Simulation summary

spinel CdIn2O4 (Fd-3m) | r²SCAN | E_f -1.7 eV per atom
TaNbO4 (C2/m) | HSE06, of the electrons alone, at long wavelengths | Δn 0.353 | optical refractive index 2.524
spinel HgIn2S4, temperature: 300, grain: 20, mass of: Hg, mass: 24.3 | Boltzmann equation in r2SCAN, with Hg's mass set to 24.3 | direction-averaged κ_L (20 nm grains, 300 K, r²SCAN phonon BTE, one element's mass changed) 1.17 W/(m·K)
CaHg2 (P6/mmm) | r²SCAN | net spin moment 0.0 μB per atom
AgZn2AlSe4 (I-4) | TASK | calculated offset of the lowest direct gap above the band gap from the TASK meta-GGA 0.00 eV
RaZr2O5 (C2/m) | r²SCAN | volume 16 Å^3/atom
beta-BiTaO4 | r²SCAN | electronic contribution to the dielectric constant from r2SCAN 5.61
PrZnGa (P6_3/mmc) | r²SCAN | E_f -0.6 eV per atom
AgMg2AlSe4 (I-42m) | HSE | calculated lowest direct bandgap 2.97 eV
GaAlN2 (Pna2_1) | r²SCAN | modulus of rigidity 123 GPa | Young's modulus E 307 GPa
SnTe2 (P-3m1) | r²SCAN | E_p,mid/E_p,max of the three principal plasma energies 0.84 | total solar absorptance of a smooth, flat surface 25 % | plasmonic figure of merit −ε′/ε″ at 1550 nm 0.02 | reflectance at 1550 nm 67 % | variation of reflectance R with polarisation at 1550 nm 7 points
TiV2O4 (Fd-3m) | r2SCAN+rVV10 | net spin moment 0.0 μB per atom
NaTl-type LiCd (Fd-3m), temperature: 600 | PET-MAD | thermal expansion anisotropy (α_max − α_min along the cell axes) from 300 K to 600 K in MD with a universal potential 0.0 10⁻⁶/K
La2CoMnO6 (C2/m), (121) face | r²SCAN | γ_surf 1.4 J/m2
Y9In3O2 (P-3m1) | r²SCAN (remark: the magnetic order is undecided) | net spin moment 0.2 μB per atom
BiGa2Se4 (P4/nnc) | AMSET without the carriers' screening of phonons (r2SCAN's bands fitted to HSE06's, with spin-orbit coupling) | Fröhlich scattering fraction for electrons in the impurity-free crystal at 900 K 95 % | ratio of the maximum n-type power factor along the best axis to the worst-axis power factor at the same carrier concentration (AMSET, 900 K) 1.1 | (S²σ)_max along the best-performing axis (n-type, T = 900 K, AMSET) 1.1 μW/(cm K²) | AMSET n-type conductivity at 900 K for n = 10¹⁹ cm⁻³ 1 S/cm | AMSET-calculated mobility at 900 K for an electron concentration of 10¹⁹ cm⁻³ 1 cm2/V·s
LiCuIn2Te4 (I-4) | r²SCAN | lattice thermal conductivity along the most conductive direction at 300 K (BTE, r2SCAN) 6.04 W/(m·K)
Ti5O2 (C2/m) | r²SCAN | modulus of rigidity 100 GPa | Young's modulus E 254 GPa
K3AuO (Pm-3m), (310) face | r²SCAN | γ_surf 0.3 J/m2
NdCuAg (C2/m), (31-2) face | r²SCAN | work function φ 3.2 eV
KDyTe2 (R-3m) | Boltzmann equation in r2SCAN | wave-like tunneling fraction of the lattice thermal conductivity at 300 K from the Boltzmann transport equation with r2SCAN 3.16 % | max-to-min anisotropy ratio of the phonon thermal conductivity at 300 K from r²SCAN BTE calculations 2.07 | κ_lat along the lowest-conductivity axis (T = 300 K, BTE, r²SCAN) 1.57 W/(m·K) | r2SCAN BTE mode-averaged phonon linewidth normalized by frequency at 300 K 1.50 % | directionally averaged lattice thermal conductivity κ_L at 300 K from the r2SCAN phonon BTE 2.69 W/(m·K) | r2SCAN orientationally averaged lattice thermal conductivity κ_lat for 20 nm grains at 300 K 1.51 W/(m·K)
Ti2WGe2 (P4/mbm), spin-orbit: if heavy | Ziman's formula (on r2SCAN's electron-phonon coupling, with PBEsol's spin-orbit correction) | d ln ρ_e-ph/dT at T = 300 K (r2SCAN, SOC-corrected where applicable) 0.373 % per K
Bi12HfO20 (I23) | r2SCANh | volume 16 Å^3/atom
CsCl-type TlI (Pm-3m), (111) surface | r²SCAN | γ_surf 0.1 J/m2
BaSc2Bi2O (P4/mmm), (001) surface | r2SCAN+rVV10 | γ_surf 0.7 J/m2
Sc2CoIn (P4/mmm) | r2SCAN+rVV10 | volume 19 Å^3/atom
BaGeTeO6 (P312), (2-1-12) surface | r2SCAN+rVV10 | E_vac − E_VBM 6.6 eV
alpha-Fe6Ga5 | r²SCAN | modulus of rigidity 66 GPa | Young's modulus E 171 GPa
MgZn2BeO4 (Pmn21) | r²SCAN | net spin moment 0.0 μB per atom
Ag2ZnSiO4 (Pc) | TASK | calculated offset of the lowest direct gap above the band gap from the TASK meta-GGA 0.09 eV
Bi4Te3Se3 (R3m), temperature: 600, bands: hse06, doping: 19 | Boltzmann transport in two models of scattering (r2SCAN's bands fitted to HSE06's, with spin-orbit coupling) | two-signed Seebeck coefficient at 600 K 0.0 μV K⁻¹
Mg2SiSe4 (Pnma) | r2SCAN+rVV10 | volume 23 Å^3/atom